Simulation summary

## α-cristobalite SiO2(101) with 4.9 single silanols per nm², reaction O-InEt2* + O3 → O-InEt(OOOEt)* (oxidant's insertion; following O-H* + InEt3 → O-InEt2* + C2H6; the grafted In is bonded to one O and one OH of the surface), 1.63 nm² cell
rev-vdW-DF2//r2SCAN+rVV10 results
remark: not checked against measurements; its electronic state is in doubt; one determinant describes ozone poorly
TS energy vs. separated reactants: -0.68 eV
reverse activation energy: 2.14 eV

## a free-standing (001) film of 10 cation layers cut from α-PbO2-type (Pbcn) GeO2, indexed on a 4.3 × 5.3 × 4.8 Å cell, bare
r2SCAN+rVV10 results
remark: this method missed its lab check
(d_1,2 − d_bulk)/d_bulk for cation planes numbered from the surface (mean over both sides of the slab): 0.6 %
(d_2,3 − d_bulk)/d_bulk for cation planes numbered from the surface (mean over both sides of the slab): 0.5 %
(d_3,4 − d_bulk)/d_bulk for cation planes numbered from the surface (mean over both sides of the slab): 0.0 %
(d_5,6 − d_bulk)/d_bulk for cation planes numbered from the surface (mean over both sides of the slab): 0.0 %

## aminated monoclinic HfO2(001), with 3.8 bridging NH2 and 3.8 bridging OH per nm², intact adsorbed Cl2, coverage 0.95 per nm²
r2SCAN on r2SCAN+rVV10 geometries results
remark: the surface is metastable, as it has a lower form; at best metastable, as a reacted form is lower; a bond of the surface opens
vacuum level with the adsorbate relative to that of the adsorbate-free surface: 0.94 eV

## H/Si(100)-(2×1) (1 H per dimer atom, then H → Cl at 1.7 nm⁻²), recoil ejection of SiCl from the surface, single 10.16 eV recoil event, entire SiCl fragment knocked perpendicularly away from the surface, initially held by 3 Si–Si bonds with its Si atom 1.95 Å lower than the highest atom, lateral cell area 1.18 nm², 0 K
r2SCAN molecular dynamics results
Δz(SiCl, t = 115.71 fs): 3.53 Å
Δz(SiCl, t = 150.91 fs): 4.01 Å

## SiHI2 adsorbed on a Ni/Si-terminated NiSi(111) slab already carrying 0.6 iPr-dad per nm², 1.54 nm² cell, iPr-dad: 1,4-diisopropyl-1,4-diazabutadiene
rev-vdW-DF2 results
nearest-neighbour distance from adsorbate Si to surface Si: 2.35 Å
longest I–Si bond in the adsorbed species: 2.50 Å
internal Si-H bond length of the adsorbate: 1.50 Å

## Nb_5 cluster adsorbed on Mo(110), lowest-energy non-flat-lying structure
r2SCAN+rVV10 results
r_min(Nb-Nb) within the cluster: 2.42 Å
distance to the nearest surface Mo atom: 2.43 Å
sum of the Bader charges of the cluster atoms: 1.07 e
net spin magnetization of the cluster by Hirshfeld partitioning: 0.0 μ_B
cluster/support interaction energy with the isolated cluster kept at its adsorbed geometry (positive for attraction): 18.61 eV

## α-Al2O3 [R-3c], interstitial Co, charge -1, atom: Co with 3 O at 1.83 to 2.24 Å and 4 Al at 2.07 to 2.32 Å, part of the defect
PBEsol ΔSCF on r2SCAN geometries results
remark: such values missed their lab check, which had only other elements
Co 2p core-level binding energy shift relative to substitutional Co on the Al site in charge state 0: -6.76 eV

## ruthenium [P63/mmc], randomly distributed Mn_Ru substitutional defects, 12.0 per 100 host sites, ferromagnetic initial configuration
DFT-PBEsol results
density of states at the Fermi level: 0.82 states/(eV atom)